Relaxed structures from a DFT study of Sn on Zn's site at the perfect basal screw dislocation in ZnO (P63mc)

They can include metastable forms and reference structures, such as a clean host or a free molecule. Learned potentials proposed many of the starting structures, and made any amorphous part.

The defect in the perfect supercell (O288SnZn287, charge -2), relaxed in r2SCAN:
576
Lattice="16.8108 -15.6338 0 16.8108 15.6338 0 0 0 12.941" pbc="T T T"
O 18.676 -13.45 0
Zn 14.943 -13.032 0
O 14.945 -11.057 0
O 20.566 -11.008 0
Zn 13.073 -10.432 0
Zn 18.678 -10.431 0
O 13.077 -8.456 0
O 24.278 -8.455 -0.001
O 18.678 -8.449 -0.001
Zn 9.347 -7.833 0
Zn 14.939 -7.812 0
Zn 20.545 -7.822 -0.001
O 9.348 -5.855 0
O 26.146 -5.852 0
O 14.945 -5.839 0
O 20.546 -5.845 0
Zn 7.48 -5.233 0.001
Zn 13.076 -5.218 0
Zn 18.679 -5.216 0
Zn 24.281 -5.218 0
O 7.476 -3.254 0
O 29.876 -3.252 0
O 13.077 -3.242 0
O 18.678 -3.24 0
O 24.279 -3.242 0
Zn 3.773 -2.72 0
Zn 9.346 -2.622 0
Zn 14.945 -2.614 0
Zn 20.545 -2.611 0
Zn 26.147 -2.618 0
O 3.864 -0.721 0
O 9.348 -0.644 0
O 14.945 -0.636 0
O 20.546 -0.634 0
O 26.147 -0.641 0
O 31.744 -0.647 0
Sn 1.877 0.028 0
Zn 7.484 -0.017 0
Zn 13.079 -0.012 0
Zn 18.679 -0.007 0
Zn 24.279 -0.011 0
Zn 29.868 -0.016 0
O 7.471 1.962 -0.001
O 13.073 1.967 -0.001
O 18.678 1.972 -0.001
O 24.284 1.967 0
O 29.891 1.963 0
Zn 9.342 2.592 -0.001
Zn 14.941 2.594 -0.001
Zn 20.546 2.595 -0.001
Zn 26.151 2.591 0
Zn 3.8 2.668 -0.001
O 9.334 4.569 0
O 14.939 4.573 0
O 20.548 4.575 0
O 26.157 4.569 0
Zn 7.47 5.203 0
Zn 13.069 5.192 0
Zn 18.679 5.197 0
Zn 24.288 5.192 0
O 13.065 7.17 -0.001
O 18.68 7.18 0
O 24.291 7.17 0
Zn 9.336 7.805 -0.001
Zn 14.933 7.785 0
Zn 20.551 7.793 0
O 14.93 9.764 0
O 20.553 9.778 0
Zn 13.065 10.403 0
Zn 18.68 10.378 0
O 18.681 12.375 0
Zn 14.933 13.003 0
O 15.873 -13.667 1.625
O 12.146 -11.064 1.618
O 17.734 -11.006 1.635
Zn 15.858 -10.407 1.621
Zn 21.491 -10.408 1.631
O 10.279 -8.46 1.618
O 15.872 -8.436 1.618
O 21.481 -8.437 1.622
Zn 12.145 -7.828 1.618
Zn 17.746 -7.822 1.617
Zn 23.351 -7.819 1.618
O 6.552 -5.864 1.619
O 12.147 -5.851 1.618
O 17.746 -5.845 1.618
O 23.348 -5.844 1.618
Zn 10.279 -5.226 1.619
Zn 15.879 -5.216 1.619
Zn 21.48 -5.216 1.617
Zn 27.078 -5.226 1.619
O 4.686 -3.278 1.637
O 10.277 -3.249 1.618
O 15.878 -3.24 1.618
O 21.479 -3.24 1.617
O 27.078 -3.248 1.618
Zn 6.551 -2.63 1.621
Zn 12.145 -2.616 1.618
Zn 17.745 -2.611 1.617
Zn 23.346 -2.614 1.618
Zn 28.945 -2.624 1.619
O 6.571 -0.65 1.629
O 12.146 -0.639 1.618
O 17.746 -0.634 1.617
O 23.347 -0.637 1.618
O 28.945 -0.644 1.619
Zn 10.28 -0.015 1.618
Zn 15.878 -0.008 1.617
Zn 21.48 -0.008 1.618
Zn 27.076 -0.014 1.618
Zn 32.624 -0.008 1.64
O 4.677 1.966 1.616
O 10.271 1.964 1.617
O 15.875 1.97 1.617
O 21.481 1.97 1.617
O 27.086 1.964 1.617
Zn 6.553 2.598 1.621
Zn 12.14 2.591 1.617
Zn 17.743 2.595 1.617
Zn 23.349 2.592 1.617
Zn 28.951 2.593 1.616
O 6.538 4.573 1.619
O 12.135 4.569 1.618
O 17.744 4.575 1.617
O 23.353 4.571 1.618
Zn 10.269 5.197 1.617
Zn 15.874 5.193 1.618
Zn 21.485 5.193 1.618
Zn 27.087 5.197 1.618
O 10.266 7.175 1.617
O 15.873 7.174 1.619
O 21.486 7.174 1.617
Zn 12.134 7.799 1.617
Zn 17.742 7.793 1.619
Zn 23.358 7.791 1.618
O 12.135 9.778 1.619
O 17.74 9.778 1.621
Zn 15.86 10.378 1.619
Zn 21.494 10.376 1.63
O 15.853 12.358 1.619
Zn 17.727 12.917 1.644
Zn 17.711 -12.964 1.673
O 0.872 -0.715 1.712
Zn 4.725 -0.009 1.657
O 18.674 -13.667 3.239
Zn 14.93 -13.035 3.246
O 14.942 -11.06 3.238
O 20.545 -11.058 3.235
Zn 13.072 -10.432 3.238
O 13.078 -8.456 3.236
O 24.278 -8.456 3.236
O 18.681 -8.436 3.24
Zn 9.346 -7.833 3.236
Zn 14.942 -7.818 3.24
Zn 20.549 -7.811 3.24
O 9.348 -5.856 3.237
O 26.145 -5.853 3.236
O 14.946 -5.844 3.238
O 20.547 -5.838 3.237
Zn 7.481 -5.232 3.238
Zn 13.078 -5.219 3.236
Zn 18.677 -5.215 3.235
Zn 24.279 -5.22 3.237
O 7.481 -3.254 3.24
O 29.876 -3.253 3.238
O 13.078 -3.243 3.235
O 18.678 -3.239 3.235
O 24.278 -3.244 3.236
Zn 3.742 -2.632 3.239
Zn 9.349 -2.623 3.237
Zn 14.945 -2.613 3.235
Zn 20.545 -2.612 3.235
Zn 26.145 -2.619 3.236
O 3.739 -0.647 3.238
O 9.354 -0.645 3.24
O 14.945 -0.636 3.235
O 20.546 -0.635 3.235
O 26.147 -0.641 3.235
Zn 7.495 -0.015 3.248
Zn 13.078 -0.011 3.236
Zn 18.679 -0.007 3.235
Zn 24.279 -0.011 3.235
Zn 29.86 -0.015 3.244
O 7.474 1.963 3.239
O 13.073 1.967 3.235
O 18.678 1.971 3.234
O 24.284 1.967 3.234
O 29.881 1.963 3.237
Zn 3.736 2.601 3.234
Zn 9.344 2.593 3.237
Zn 14.941 2.593 3.234
Zn 20.546 2.594 3.234
Zn 26.151 2.591 3.234
O 9.337 4.57 3.236
O 14.939 4.572 3.235
O 20.548 4.574 3.235
O 26.156 4.569 3.235
Zn 7.473 5.201 3.238
Zn 13.07 5.194 3.235
Zn 18.679 5.193 3.236
Zn 24.287 5.194 3.237
O 13.067 7.173 3.235
O 18.678 7.174 3.236
O 24.29 7.172 3.238
Zn 9.336 7.804 3.236
Zn 14.935 7.791 3.239
Zn 20.551 7.784 3.239
O 14.933 9.77 3.242
O 20.552 9.763 3.243
Zn 13.066 10.402 3.237
Zn 18.685 10.377 3.247
Zn 14.932 13.003 3.24
Zn 18.685 -10.406 3.251
O 31.726 -0.651 3.253
Zn 1.878 -0.009 3.289
O 18.69 12.358 3.252
O 4.667 1.962 4.849
O 15.877 -13.673 4.853
Zn 17.74 -13.034 4.863
O 12.144 -11.065 4.854
O 17.745 -11.059 4.855
Zn 15.876 -10.429 4.854
Zn 21.481 -10.43 4.855
O 10.279 -8.459 4.854
O 15.879 -8.454 4.853
O 21.478 -8.455 4.854
Zn 12.145 -7.829 4.854
Zn 17.743 -7.815 4.856
Zn 23.346 -7.826 4.853
O 6.543 -5.856 4.854
O 12.147 -5.852 4.854
O 23.345 -5.85 4.853
O 17.745 -5.842 4.855
Zn 10.28 -5.226 4.854
Zn 15.878 -5.214 4.855
Zn 21.48 -5.214 4.855
Zn 27.077 -5.227 4.854
O 4.676 -3.253 4.856
O 10.28 -3.249 4.855
O 15.878 -3.239 4.853
O 21.478 -3.239 4.853
O 27.078 -3.249 4.854
Zn 6.545 -2.626 4.854
Zn 12.147 -2.618 4.854
Zn 17.746 -2.61 4.852
Zn 23.346 -2.614 4.853
Zn 28.944 -2.624 4.856
O 0.925 -0.653 4.87
O 6.543 -0.646 4.854
O 12.148 -0.64 4.854
O 17.747 -0.634 4.853
O 23.346 -0.637 4.852
O 28.938 -0.646 4.859
Zn 4.68 -0.017 4.859
Zn 10.284 -0.014 4.857
Zn 15.879 -0.009 4.852
Zn 21.479 -0.009 4.852
Zn 27.072 -0.014 4.856
Zn 32.68 -0.018 4.857
O 10.272 1.964 4.854
O 15.876 1.969 4.851
O 21.481 1.969 4.851
O 27.082 1.964 4.853
Zn 6.537 2.593 4.853
Zn 12.141 2.592 4.853
Zn 17.744 2.593 4.852
Zn 23.349 2.591 4.852
Zn 28.947 2.592 4.856
O 6.534 4.569 4.853
O 12.137 4.57 4.853
O 17.743 4.572 4.853
O 23.353 4.57 4.853
Zn 10.271 5.197 4.854
Zn 15.874 5.192 4.853
Zn 21.485 5.191 4.855
Zn 27.086 5.197 4.854
O 10.267 7.174 4.853
O 15.873 7.171 4.854
O 21.487 7.17 4.856
Zn 12.135 7.8 4.853
Zn 17.741 7.79 4.856
Zn 23.354 7.798 4.854
O 12.134 9.778 4.854
O 17.739 9.769 4.859
Zn 15.872 10.399 4.855
Zn 21.487 10.401 4.856
O 15.875 12.379 4.853
Zn 17.742 13.001 4.857
O 18.682 -13.671 6.47
Zn 14.939 -13.042 6.47
O 14.946 -11.065 6.47
O 20.545 -11.064 6.47
Zn 13.077 -10.435 6.471
Zn 18.68 -10.427 6.47
O 13.08 -8.459 6.47
O 18.678 -8.453 6.47
O 24.277 -8.459 6.47
Zn 9.345 -7.833 6.471
Zn 14.944 -7.824 6.47
Zn 20.546 -7.821 6.47
O 9.345 -5.855 6.471
O 26.144 -5.854 6.471
O 14.947 -5.849 6.471
O 20.546 -5.847 6.471
Zn 7.479 -5.229 6.471
Zn 13.079 -5.221 6.471
Zn 18.68 -5.212 6.471
Zn 24.278 -5.222 6.471
O 7.478 -3.251 6.471
O 29.883 -3.252 6.47
O 13.08 -3.245 6.471
O 18.678 -3.237 6.471
O 24.277 -3.246 6.471
Zn 3.738 -2.628 6.47
Zn 9.346 -2.622 6.47
Zn 14.946 -2.612 6.471
Zn 20.546 -2.609 6.471
Zn 26.143 -2.62 6.471
O 3.738 -0.646 6.47
O 9.344 -0.643 6.471
O 14.948 -0.635 6.471
O 20.547 -0.633 6.471
O 26.141 -0.643 6.471
O 31.745 -0.648 6.47
Zn 1.873 -0.015 6.47
Zn 7.48 -0.016 6.47
Zn 13.082 -0.011 6.47
Zn 18.678 -0.008 6.471
Zn 24.275 -0.011 6.471
Zn 29.878 -0.017 6.471
O 7.468 1.962 6.47
O 13.074 1.967 6.47
O 18.678 1.97 6.47
O 24.282 1.966 6.47
O 29.886 1.961 6.47
Zn 3.739 2.594 6.47
Zn 9.338 2.592 6.47
Zn 14.942 2.592 6.47
Zn 20.547 2.591 6.47
Zn 26.147 2.592 6.47
O 9.334 4.569 6.47
O 14.939 4.57 6.47
O 20.548 4.57 6.471
O 26.154 4.57 6.471
Zn 7.469 5.199 6.47
Zn 13.072 5.195 6.47
Zn 18.68 5.191 6.471
Zn 24.286 5.196 6.471
O 13.07 7.174 6.47
O 18.682 7.171 6.47
O 24.289 7.174 6.471
Zn 9.334 7.803 6.47
Zn 14.937 7.797 6.47
Zn 20.55 7.796 6.47
O 14.937 9.776 6.471
O 20.548 9.776 6.471
Zn 13.069 10.403 6.471
Zn 18.68 10.397 6.471
O 18.682 12.377 6.471
Zn 14.938 13.007 6.471
O 15.877 -13.673 8.087
Zn 17.74 -13.034 8.078
O 12.144 -11.065 8.086
O 17.745 -11.06 8.085
Zn 15.876 -10.429 8.087
Zn 21.481 -10.43 8.085
O 10.279 -8.459 8.087
O 15.879 -8.454 8.087
O 21.478 -8.455 8.086
Zn 12.145 -7.829 8.087
Zn 17.743 -7.815 8.084
Zn 23.346 -7.826 8.087
O 6.543 -5.856 8.088
O 12.147 -5.852 8.088
O 23.345 -5.85 8.088
O 17.745 -5.842 8.087
Zn 10.28 -5.226 8.087
Zn 15.878 -5.214 8.087
Zn 21.48 -5.214 8.086
Zn 27.077 -5.227 8.088
O 4.677 -3.252 8.085
O 10.28 -3.249 8.086
O 15.878 -3.239 8.088
O 21.478 -3.239 8.088
O 27.078 -3.25 8.087
Zn 6.545 -2.626 8.087
Zn 12.147 -2.618 8.087
Zn 17.746 -2.61 8.089
Zn 23.346 -2.614 8.088
Zn 28.944 -2.625 8.086
O 0.925 -0.653 8.069
O 6.543 -0.645 8.086
O 12.148 -0.64 8.087
O 17.747 -0.634 8.089
O 23.346 -0.637 8.089
O 28.938 -0.647 8.082
Zn 4.68 -0.017 8.081
Zn 10.284 -0.013 8.084
Zn 15.879 -0.009 8.089
Zn 21.479 -0.009 8.089
Zn 27.072 -0.014 8.086
Zn 32.679 -0.019 8.084
O 4.667 1.962 8.091
O 10.272 1.964 8.085
O 15.876 1.969 8.088
O 21.481 1.969 8.089
O 27.082 1.964 8.087
Zn 6.537 2.593 8.086
Zn 12.141 2.592 8.086
Zn 17.744 2.593 8.088
Zn 23.349 2.592 8.088
Zn 28.947 2.592 8.085
O 6.534 4.57 8.088
O 12.137 4.57 8.087
O 17.744 4.572 8.088
O 23.353 4.57 8.088
Zn 10.271 5.197 8.086
Zn 15.874 5.192 8.087
Zn 21.485 5.192 8.087
Zn 27.086 5.197 8.088
O 10.267 7.174 8.087
O 15.873 7.171 8.086
O 21.487 7.171 8.085
Zn 12.135 7.799 8.087
Zn 17.741 7.79 8.085
Zn 23.354 7.798 8.087
O 12.134 9.777 8.087
O 17.739 9.769 8.083
Zn 15.872 10.398 8.087
Zn 21.487 10.402 8.085
O 15.875 12.378 8.088
Zn 17.742 13.001 8.084
O 18.675 -13.668 9.702
Zn 14.931 -13.036 9.695
O 14.942 -11.061 9.703
O 20.545 -11.058 9.705
Zn 13.072 -10.433 9.704
Zn 18.685 -10.406 9.69
O 13.078 -8.457 9.705
O 24.278 -8.456 9.704
O 18.681 -8.436 9.7
Zn 9.346 -7.833 9.705
Zn 14.942 -7.818 9.7
Zn 20.549 -7.811 9.7
O 9.348 -5.855 9.705
O 26.145 -5.853 9.706
O 14.946 -5.844 9.704
O 20.547 -5.838 9.705
Zn 7.481 -5.232 9.704
Zn 13.078 -5.22 9.706
Zn 18.677 -5.215 9.706
Zn 24.279 -5.22 9.704
O 7.481 -3.253 9.701
O 29.877 -3.254 9.704
O 13.078 -3.243 9.706
O 18.678 -3.239 9.706
O 24.279 -3.244 9.705
Zn 3.741 -2.632 9.702
Zn 9.349 -2.623 9.704
Zn 14.945 -2.613 9.706
Zn 20.545 -2.612 9.707
Zn 26.146 -2.619 9.705
O 31.726 -0.651 9.687
O 3.739 -0.647 9.702
O 9.355 -0.645 9.701
O 14.946 -0.636 9.706
O 20.546 -0.635 9.707
O 26.147 -0.641 9.706
Zn 1.877 -0.009 9.651
Zn 7.495 -0.014 9.692
Zn 13.079 -0.011 9.706
Zn 18.679 -0.007 9.707
Zn 24.279 -0.011 9.706
Zn 29.86 -0.015 9.697
O 7.474 1.963 9.7
O 13.073 1.967 9.705
O 18.678 1.971 9.706
O 24.284 1.967 9.706
O 29.881 1.963 9.704
Zn 3.736 2.601 9.706
Zn 9.344 2.593 9.703
Zn 14.941 2.592 9.705
Zn 20.547 2.594 9.706
Zn 26.151 2.591 9.706
O 9.336 4.57 9.704
O 14.939 4.572 9.706
O 20.548 4.574 9.706
O 26.156 4.569 9.706
Zn 7.473 5.202 9.702
Zn 13.07 5.194 9.706
Zn 18.679 5.193 9.706
Zn 24.287 5.194 9.705
O 13.067 7.172 9.705
O 18.678 7.174 9.705
O 24.29 7.172 9.703
Zn 9.336 7.804 9.704
Zn 14.935 7.791 9.701
Zn 20.551 7.784 9.702
O 14.933 9.77 9.699
O 20.552 9.763 9.699
Zn 13.066 10.402 9.704
Zn 18.685 10.377 9.695
O 18.691 12.357 9.689
Zn 14.932 13.003 9.701
O 0.873 -0.715 11.229
O 15.874 -13.667 11.316
Zn 17.711 -12.965 11.268
O 12.146 -11.064 11.323
O 17.734 -11.007 11.305
Zn 15.859 -10.407 11.32
Zn 21.491 -10.408 11.309
O 10.279 -8.459 11.323
O 15.872 -8.437 11.322
O 21.481 -8.437 11.318
Zn 12.145 -7.828 11.322
Zn 17.745 -7.822 11.324
Zn 23.351 -7.819 11.322
O 6.552 -5.864 11.323
O 12.147 -5.851 11.323
O 17.746 -5.845 11.323
O 23.348 -5.844 11.324
Zn 10.279 -5.226 11.323
Zn 15.879 -5.216 11.322
Zn 21.48 -5.216 11.325
Zn 27.078 -5.226 11.323
O 4.687 -3.277 11.304
O 10.277 -3.249 11.323
O 15.878 -3.24 11.323
O 21.479 -3.24 11.324
O 27.079 -3.248 11.323
Zn 6.551 -2.63 11.32
Zn 12.145 -2.616 11.323
Zn 17.745 -2.611 11.324
Zn 23.346 -2.614 11.323
Zn 28.945 -2.624 11.322
O 6.572 -0.65 11.311
O 12.146 -0.639 11.323
O 17.746 -0.634 11.324
O 23.347 -0.637 11.324
O 28.945 -0.645 11.322
Zn 4.725 -0.009 11.284
Zn 10.28 -0.015 11.323
Zn 15.878 -0.008 11.324
Zn 21.48 -0.008 11.324
Zn 27.076 -0.014 11.323
Zn 32.624 -0.009 11.3
O 4.678 1.966 11.324
O 10.271 1.964 11.322
O 15.875 1.97 11.323
O 21.481 1.97 11.323
O 27.087 1.964 11.323
Zn 6.554 2.598 11.318
Zn 12.14 2.591 11.322
Zn 17.744 2.595 11.323
Zn 23.349 2.592 11.323
Zn 28.951 2.592 11.324
O 6.538 4.574 11.32
O 12.135 4.569 11.323
O 17.744 4.575 11.324
O 23.353 4.571 11.323
Zn 10.269 5.197 11.323
Zn 15.874 5.193 11.323
Zn 21.485 5.193 11.324
Zn 27.087 5.197 11.323
O 10.266 7.174 11.322
O 15.873 7.174 11.321
O 21.486 7.174 11.323
Zn 12.134 7.799 11.322
Zn 17.742 7.793 11.321
Zn 23.358 7.791 11.323
O 12.135 9.777 11.323
O 17.741 9.778 11.32
Zn 15.86 10.377 11.322
Zn 21.494 10.376 11.312
O 15.853 12.358 11.322
Zn 17.727 12.917 11.297
